{"formula": "CoSi₂", "sg": "Fm3̄m, no. 225", "case": "Hf on Si's site near Si on Co's site", "xc": "RPBE + defect scattering theory", "remark": "not checked against measurements", "residual resistivity per atomic percent in the dilute limit [μΩ cm per at.%]": 16.5}
{"formula": "Ge(100)-(2×1), with one H on each dimer atom", "case": "etch step (*Ge)2(*GeH)Ge(CH3) + HF(g) → (*Ge)2GeF(CH3) + *GeH2 (HF breaking the Ge-Ge dimer bond), 1.28 nm² cell", "xc": "transition-state theory on RPBE//r²SCAN+rVV10", "remark": "r2SCAN+rVV10 missed its lab check on barriers", "log10(r/s⁻¹) for barrier crossing per vacant site from the gas at 1 Torr and 25 °C": -20.6, "log10(r/s⁻¹) for barrier crossing per vacant site from the gas at 1 Torr and 250 °C": -10.4, "log10(r/s⁻¹) for barrier crossing per vacant site from the gas at 1 Torr and 600 °C": -4.9}
{"formula": "monoclinic HfO₂", "sg": "P2₁/c, no. 14", "case": "Mg_Hf-S_O pair, charge -1, spin 1/2, on the O site with 3 Hf at a mean 2.08 Å, about C1 symmetry, nucleus: Mg with 4 O at 1.95 to 2.21 Å and 1 S at 2.36 Å, part of the defect, 2.36 Å from the atom with the most spin", "xc": "DD-PBE0 on HSE06 geometries", "remark": "this charge is never the stable one", "magnesium-25 quadrupole coupling constant eQV_zz/h [MHz]": -8.00, "Voronoi spin population of the atom [electrons]": 0.009}
{"formula": "Ru(0001) fully covered with fcc-site H", "case": "Si atom (bonded to 2 F and H, and to 3 Ru of the surface) of intact adsorbed SiF2, surface coverage 0.99 nm⁻²", "xc": "RPBE ΔSCF on r²SCAN+rVV10 geometries", "remark": "not checked against measurements; a bond of the surface opens", "shift in Si 2p3/2 core ionisation energy (binding energy plus adsorbate-free surface work function) relative to silicon attached to 2 F in SiF₂ gas [eV]": -4.05}